DFT results

## pristine GaN(10-10), ordered monolayer of the thiol C12H10S (R-SH → RS* + H*, R = biphenyl-4-yl, H* on a surface anion), molecular coverage 2.43 nm⁻², 2 per periodic cell
BEEF-vdW on rev-vdW-DF2 geometries results
remark: not checked against measurements
ΔE_rxn per molecule (vs uncoated surface + gas, negative if favourable): -2.97 eV

## clean β-Ga2O3 (010) surface, ordered monolayer of the amine C12H27N (R-NH2 → RNH2*, R = dodecyl), molecular coverage 2.91 nm⁻², 2 per periodic cell
optB88-vdW on rev-vdW-DF2 geometries results
remark: not checked against measurements; the uncoated surface has a lower, rebuilt form; includes a rearrangement of the surface
ΔE_rxn per molecule (vs uncoated surface + gas, negative if favourable): -3.05 eV

## (110) face of Si with one Si–H bond per top-layer atom, ordered monolayer of the alkene C8H8 (Si-H* + R-CH=CH2 → Si-CH2CH2R*, R = phenyl), molecular coverage 3.19 nm⁻², 2 per periodic cell
optB88-vdW on rev-vdW-DF2 geometries results
remark: not checked against measurements
ΔE_rxn per molecule (vs uncoated surface + gas, negative if favourable): -1.68 eV

## pristine TiN(100), ordered monolayer of the phosphonic acid C6H6F9O3P (R-PO(OH)2 → RPO3H* + ½ H2, R = 1H,1H,2H,2H-perfluorohexyl), molecular coverage 3.74 nm⁻², 2 per periodic cell
rev-vdW-DF2 results
remark: not checked against measurements
ΔE_rxn per molecule (vs uncoated surface + gas, negative if favourable): -3.50 eV
ΔE_rxn per unit area (vs uncoated surface + gas, negative if exothermic): -13.1 eV/nm²
work function of the unfunctionalized surface: 3.19 eV

## bare Pd(111), ordered monolayer of the thiol C4H10S (R-SH → RS* + ½ H2, R = butyl), 5.09 molecules per nm², 1 per cell
optB88-vdW on rev-vdW-DF2 geometries results
remark: not checked against measurements; r2SCAN+rVV10's magnetism here may be an artefact
ΔE_rxn per molecule (vs uncoated surface + gas, negative if favourable): -1.79 eV

## pristine NiAl(110), ordered monolayer of the carboxylic acid C7H5F9O2 (R-COOH → RCOO* + ½ H2, R = 1H,1H,2H,2H-perfluorohexyl), molecular coverage 2.89 nm⁻², 1 per periodic cell
r2SCAN+rVV10 on rev-vdW-DF2 geometries results
remark: not checked against measurements
ΔE_rxn per molecule (vs uncoated surface + gas, negative if favourable): -2.02 eV
work function of the unfunctionalized surface: 4.88 eV

## adsorbate-free Re(0001) surface, ordered monolayer of the phosphonic acid C6H7O3P (R-PO(OH)2 → RPO3H* + ½ H2, R = phenyl), molecular coverage 4.36 nm⁻², 2 per periodic cell
r2SCAN+rVV10 on rev-vdW-DF2 geometries results
remark: not checked against measurements
ΔE_rxn per molecule (vs uncoated surface + gas, negative if favourable): -2.92 eV
work function of the unfunctionalized surface: 5.17 eV

## adsorbate-free Ag(111) surface, ordered monolayer of the sulfonic acid C10H5F17O3S (R-SO3H → RSO3* + ½ H2, R = 1H,1H,2H,2H-perfluorodecyl), molecular coverage 2.78 nm⁻², 1 per periodic cell
BEEF-vdW on rev-vdW-DF2 geometries results
remark: not checked against measurements
ΔE_rxn per molecule (vs uncoated surface + gas, negative if favourable): -1.50 eV
work function of the unfunctionalized surface: 4.65 eV

## adsorbate-free Co(0001) surface, ordered monolayer of the phosphonic acid C18H39O3P (R-PO(OH)2 → RPO3* + H2, R = octadecyl), molecular coverage 4.76 nm⁻², 1 per periodic cell
r2SCAN+rVV10 on rev-vdW-DF2 geometries results
remark: not checked against measurements
ΔE_rxn per molecule (vs uncoated surface + gas, negative if favourable): -3.40 eV
work function of the unfunctionalized surface: 5.11 eV

## bare WC(0001), ending in W, ordered monolayer of the amine C10H6F17N (R-NH2 → RNH2*, R = 1H,1H,2H,2H-perfluorodecyl), molecular coverage 2.73 nm⁻², 1 per periodic cell
rev-vdW-DF2 results
remark: not checked against measurements
ΔE_rxn per molecule (vs uncoated surface + gas, negative if favourable): -1.89 eV
ΔE_rxn per unit area (vs uncoated surface + gas, negative if exothermic): -5.2 eV/nm²
work function of the unfunctionalized surface: 5.11 eV

## pristine AlN(10-10), ordered monolayer of the phosphonic acid C11H23O3P (R-PO(OH)2 → RPO3H* + H*, R = undec-10-enyl, H* on a surface anion), molecular coverage 2.59 nm⁻², 2 per periodic cell
BEEF-vdW on rev-vdW-DF2 geometries results
remark: not checked against measurements; protons moved, so the layer isn't quite the equation's product
ΔE_rxn per molecule (vs uncoated surface + gas, negative if favourable): -6.84 eV

## clean rutile TiO2(110), ordered monolayer of the carboxylic acid C13H26O2 (R-COOH → RCOO* + H*, R = dodecyl, H* on a surface anion), molecular coverage 5.23 nm⁻², 2 per periodic cell
r2SCAN+rVV10 on rev-vdW-DF2 geometries results
remark: not checked against measurements; sensitive to the slab's thickness; not every molecule is bonded to the surface; protons moved, so the layer isn't quite the equation's product
ΔE_rxn per molecule (vs uncoated surface + gas, negative if favourable): -2.39 eV

## adsorbate-free Ir(111) surface, ordered monolayer of the phosphonic acid C12H11O3P (R-PO(OH)2 → RPO3H* + ½ H2, R = biphenyl-4-yl), molecular coverage 5.24 nm⁻², 2 per periodic cell
r2SCAN+rVV10 on rev-vdW-DF2 geometries results
remark: not checked against measurements; a thicker slab probably binds a little more strongly
ΔE_rxn per molecule (vs uncoated surface + gas, negative if favourable): -2.13 eV

## bare Cu(110), ordered monolayer of the thiol C10H5F17S (R-SH → RS* + ½ H2, R = 1H,1H,2H,2H-perfluorodecyl), 3.72 molecules per nm², 2 per cell
optB88-vdW on rev-vdW-DF2 geometries results
remark: not checked against measurements; without the metal adatoms that real thiolates bind; a thicker slab binds a little more weakly
ΔE_rxn per molecule (vs uncoated surface + gas, negative if favourable): -2.59 eV

## pristine RuAl(110), ordered monolayer of the alkyne C12H5F17 (R-C≡CH → RCC* + ½ H2, R = 1H,1H,2H,2H-perfluorodecyl), molecular coverage 3.19 nm⁻², 2 per periodic cell
rev-vdW-DF2 results
remark: not checked against measurements; r2SCAN+rVV10's magnetism here may be an artefact
ΔE_rxn per molecule (vs uncoated surface + gas, negative if favourable): -2.86 eV
ΔE_rxn per unit area (vs uncoated surface + gas, negative if exothermic): -9.1 eV/nm²
work function of the unfunctionalized surface: 4.95 eV

## uncovered (10-10) surface of hexagonal wurtzite-type ZnO, ordered monolayer of the amine C18H39N (R-NH2 → RNH2*, R = octadecyl), molecular coverage 4.47 nm⁻², 3 per periodic cell
rev-vdW-DF2 results
remark: not checked against measurements
ΔE_rxn per molecule (vs uncoated surface + gas, negative if favourable): -2.73 eV
ΔE_rxn per unit area (vs uncoated surface + gas, negative if exothermic): -12.2 eV/nm²

## adsorbate-free Ta(110) surface, ordered monolayer of the alcohol C18H38O (R-OH → RO* + ½ H2, R = octadecyl), molecular coverage 4.35 nm⁻², 1 per periodic cell
optB88-vdW on rev-vdW-DF2 geometries results
remark: not checked against measurements
ΔE_rxn per molecule (vs uncoated surface + gas, negative if favourable): -4.22 eV

## bare θ-TaN(0001), ending in Ta, ordered monolayer of the amine C10H6F17N (R-NH2 → RNH2*, R = 1H,1H,2H,2H-perfluorodecyl), molecular coverage 2.69 nm⁻², 1 per periodic cell
rev-vdW-DF2 results
remark: not checked against measurements; the uncoated surface has a lower, rebuilt form
ΔE_rxn per molecule (vs uncoated surface + gas, negative if favourable): -1.85 eV
ΔE_rxn per unit area (vs uncoated surface + gas, negative if exothermic): -5.0 eV/nm²

## bare monoclinic ZrO2(001), ordered monolayer of C6H6O (R-OH → RO* + H*, R = phenyl, H* on a surface anion), 3.73 molecules per nm², 1 per cell
rev-vdW-DF2 results
remark: not checked against measurements; the surface may rebuild to a lower form
ΔE_rxn per molecule (vs uncoated surface + gas, negative if favourable): -2.07 eV
ΔE_rxn per unit area (vs uncoated surface + gas, negative if exothermic): -7.7 eV/nm²

## uncoated hexagonal La2O3 (0001), ordered monolayer of the carboxylic acid C7H6O2 (R-COOH → RCOO* + H*, R = phenyl, H* on a surface anion), molecular coverage 3.74 nm⁻², 2 per periodic cell
BEEF-vdW on rev-vdW-DF2 geometries results
remark: not checked against measurements; includes a rearrangement of the surface
ΔE_rxn per molecule (vs uncoated surface + gas, negative if favourable): -1.84 eV

## bare Ni(111), ordered monolayer of the phosphonic acid C18H39O3P (R-PO(OH)2 → RPO3* + H2, R = octadecyl), 3.85 molecules per nm², 1 per cell
rev-vdW-DF2 results
remark: not checked against measurements
ΔE_rxn per molecule (vs uncoated surface + gas, negative if favourable): -1.81 eV
ΔE_rxn per unit area (vs uncoated surface + gas, negative if exothermic): -7.0 eV/nm²
work function of the unfunctionalized surface: 5.39 eV

## adsorbate-free Nb(110) surface, ordered monolayer of the phosphonic acid C8H19O3P (R-PO(OH)2 → RPO3H* + ½ H2, R = octyl), molecular coverage 3.72 nm⁻², 2 per periodic cell
r2SCAN+rVV10 on rev-vdW-DF2 geometries results
remark: not checked against measurements
ΔE_rxn per molecule (vs uncoated surface + gas, negative if favourable): -3.95 eV
work function of the unfunctionalized surface: 4.68 eV

## bare Au(111), ordered monolayer of the phosphonic acid C18H39O3P (R-PO(OH)2 → RPO3* + H2, R = octadecyl), 4.58 molecules per nm², 1 per cell
rev-vdW-DF2 results
remark: not checked against measurements; without the herringbone reconstruction
ΔE_rxn per molecule (vs uncoated surface + gas, negative if favourable): -0.18 eV
ΔE_rxn per unit area (vs uncoated surface + gas, negative if exothermic): -0.8 eV/nm²
work function of the unfunctionalized surface: 5.44 eV

## adsorbate-free Rh(111) surface, ordered monolayer of the phosphonic acid C18H39O3P (R-PO(OH)2 → RPO3H* + ½ H2, R = octadecyl), molecular coverage 4.6 nm⁻², 2 per periodic cell
optB88-vdW on rev-vdW-DF2 geometries results
remark: not checked against measurements
ΔE_rxn per molecule (vs uncoated surface + gas, negative if favourable): -3.69 eV

## adsorbate-free Ru(0001) surface, ordered monolayer of the amine C10H6F17N (R-NH2 → RNH2*, R = 1H,1H,2H,2H-perfluorodecyl), molecular coverage 2.65 nm⁻², 1 per periodic cell
optB88-vdW on rev-vdW-DF2 geometries results
remark: not checked against measurements
ΔE_rxn per molecule (vs uncoated surface + gas, negative if favourable): -2.40 eV

## adsorbate-free Mo(110) surface, ordered monolayer of the sulfonic acid C10H5F17O3S (R-SO3H → RSO3* + ½ H2, R = 1H,1H,2H,2H-perfluorodecyl), molecular coverage 3.58 nm⁻², 1 per periodic cell
BEEF-vdW on rev-vdW-DF2 geometries results
remark: not checked against measurements
ΔE_rxn per molecule (vs uncoated surface + gas, negative if favourable): -3.07 eV
work function of the unfunctionalized surface: 4.79 eV

## adsorbate-free Ti(0001) surface, ordered monolayer of the phosphonic acid C10H6F17O3P (R-PO(OH)2 → RPO3H* + ½ H2, R = 1H,1H,2H,2H-perfluorodecyl), molecular coverage 2.25 nm⁻², 1 per periodic cell
optB88-vdW on rev-vdW-DF2 geometries results
remark: not checked against measurements; r2SCAN+rVV10's magnetism here may be an artefact; without spin, though the layer may be magnetic
ΔE_rxn per molecule (vs uncoated surface + gas, negative if favourable): -5.36 eV

## adsorbate-free Pt(111) surface, ordered monolayer of the carboxylic acid C7HF5O2 (R-COOH → RCOO* + ½ H2, R = pentafluorophenyl), molecular coverage 4.28 nm⁻², 2 per periodic cell
r2SCAN+rVV10 on rev-vdW-DF2 geometries results
remark: not checked against measurements
ΔE_rxn per molecule (vs uncoated surface + gas, negative if favourable): -1.03 eV
work function of the unfunctionalized surface: 5.84 eV

## surface-hydroxylated alpha-Al2O3(0001) with bridged OH groups at an areal density of 15.3 nm⁻², ordered monolayer of the aminosilane C10H16F9NSi (O-H* + R-SiMe2(NMe2) → O-SiMe2R* + HNMe2, R = 1H,1H,2H,2H-perfluorohexyl), molecular coverage 2.56 nm⁻², 2 per periodic cell
BEEF-vdW on rev-vdW-DF2 geometries results
remark: not checked against measurements
ΔE_rxn per molecule (vs uncoated surface + gas, negative if favourable): -0.43 eV

## bare MgO(100), ordered monolayer of the amine C12H27N (R-NH2 → RNH2*, R = dodecyl), 3.79 molecules per nm², 1 per cell
r2SCAN+rVV10 on rev-vdW-DF2 geometries results
remark: not checked against measurements
ΔE_rxn per molecule (vs uncoated surface + gas, negative if favourable): -1.67 eV